MgZnSe2 in P-4m2, Fe on Zn's site, an ordered alloy / r2SCAN+rVV10 with HSE06 band edges (remark: such peaks were too low in GaN; this method missed its lab check on levels) / luminescence peak if a centre of charge +1 captures an electron radiatively 1.62 eV
ZnTe (zinc telluride), substitutional gadolinium on the zinc site (Gd_{Zn}) / r2SCAN+rVV10 with HSE06 band edges + a polaron self-interaction correction (remark: a charge may not be stable; such peaks were too low in GaN; this method missed its lab check on levels) / PL band maximum ħω_max for radiative capture of a VBM hole in charge state 0 1.46 eV
HfSiO₄ in I4₁/amd, no. 141, interstitial cobalt atom (Coᵢ) / r2SCAN with HSE06 band edges (remark: a lower state may be missing; such peaks were too low in GaN) / luminescence peak if a centre of charge +2 captures an electron radiatively 3.33 eV
ordered Mg₀.₂₅Zn₀.₇₅Se in P-43m, no. 215, interstitial tantalum atom (Taᵢ), ordered phase of the alloy / r2SCAN with HSE06 band edges (remark: a lower state may be missing; such peaks were too low in GaN) / PL band maximum ħω_max for radiative capture of a VBM hole in charge state +1 1.29 eV
tetragonal TiBaO₃, substitutional palladium on the barium site (Pd_{Ba}) / r2SCAN with HSE06 band edges (remark: the perfect host is probably unstable at 0 K; such peaks were too low in GaN) / luminescence peak if a centre of charge +1 captures an electron radiatively 1.25 eV
Zn4SeS3 in P-43m, Re on Zn's site, an ordered alloy / r2SCAN with HSE06 band edges (remark: such peaks were too low in GaN) / luminescence peak if a centre of charge +2 captures an electron radiatively 2.03 eV
stibnite (Sb₂S₃), interstitial silicon atom (Siᵢ) / r2SCAN+rVV10 with HSE06 band edges (remark: a lower state may be missing; such peaks were too low in GaN) / PL band maximum ħω_max for radiative capture of a VBM hole in charge state +3 0.69 eV
Al8SbAs7 in F-43m, interstitial W, an ordered alloy / r2SCAN with HSE06 band edges (remark: a lower state may be missing; such peaks were too low in GaN) / PL band maximum ħω_max for radiative capture of a VBM hole in charge state 0 0.90 eV
alpha-MoO3 in Pnma, interstitial W / r2SCAN+rVV10 with HSE06 band edges (remark: a lower state may be missing; an unsure finite-size correction; a charge may not be stable; such peaks were too low in GaN) / PL band maximum ħω_max for radiative capture of a VBM hole in charge state +4 1.22 eV
ordered Ga₀.₇₅Al₀.₂₅P in P-43m, no. 215, substitutional strontium on the aluminum site (Sr_{Al}), ordered phase of the alloy / r2SCAN with HSE06 band edges (remark: such peaks were too low in GaN; this method missed its lab check on levels) / luminescence peak if a centre of charge 0 captures an electron radiatively 1.25 eV
ZrSiO4 in I41/amd, Re on Si's site / r2SCAN with HSE06 band edges (remark: such peaks were too low in GaN) / PL band maximum ħω_max for radiative capture of a VBM hole in charge state 0 2.73 eV
ordered GeSe₀.₂₅S₀.₇₅ in P-1, no. 2, interstitial nickel atom (Niᵢ), ordered phase of the alloy / r2SCAN+rVV10 with HSE06 band edges (remark: a lower state may be missing; such peaks were too low in GaN) / PL band maximum ħω_max for radiative capture of a VBM hole in charge state -2 0.76 eV
tausonite (TiSrO₃), substitutional rhenium on the strontium site (Re_{Sr}) / r2SCAN with HSE06 band edges (remark: an unsure finite-size correction; such peaks were too low in GaN) / luminescence peak if a centre of charge +5 captures an electron radiatively 0.95 eV
Aurivillius-phase Ta₂Bi₂SrO₉ in Cmc2₁, no. 36, interstitial fluorine atom (Fᵢ) / r2SCAN with HSE06 band edges (remark: a lower state may be missing; such peaks were too low in GaN) / luminescence peak if a centre of charge 0 captures an electron radiatively 0.92 eV
ordered Mg₀.₇₅Cd₀.₂₅Te in P-43m, no. 215, substitutional silicon on the magnesium site (Si_{Mg}), ordered phase of the alloy / r2SCAN+rVV10 with HSE06 band edges (remark: such peaks were too low in GaN) / PL band maximum ħω_max for radiative capture of a VBM hole in charge state 0 1.20 eV
WO₃ (tungsten oxide) in P2₁/c, no. 14, interstitial ruthenium atom (Ruᵢ) / r2SCAN with HSE06 band edges (remark: a lower state may be missing; an unsure finite-size correction; such peaks were too low in GaN) / PL band maximum ħω_max for radiative capture of a VBM hole in charge state +4 0.80 eV